Task: estimate the PBEsol result for Hf<sub>6</sub>AuAs<sub>2</sub> [P-62m, hexagonal].
Answer: elastic constant C<sub>33</sub> 195.5 GPa, elastic constant C<sub>44</sub> 88.83 GPa, Poisson's ratio from the Hill-averaged bulk and shear moduli 0.291, polycrystalline longitudinal sound velocity 4.212 km s⁻¹, speed of sound (shear waves, polycrystal) 2.288 km s⁻¹ and elastic-constant Debye temperature T<sub>D</sub> 283.5 K